Calculated properties

mTASK gives AlInSe5 (Cc) a calculated bandgap energy of 2.40 eV.
HSEsol predicts that Ni₃Sn₂Sb (#63) has a calculated bandgap energy of 0.00 eV.
DFT-HSE06 gives SrSnSeTe (#25) a calculated largest energy gap near the Fermi level of 0.867 eV and a calculated energy gap between occupied and unoccupied states of 0.867 eV.
DFT (LDA) gives Cl_S in Sc₂GeS (#166) (1 of 7 replaced) (remark: doubtful: it includes the strain energy of another functional's geometry) a ΔE_sub of 0.85 eV.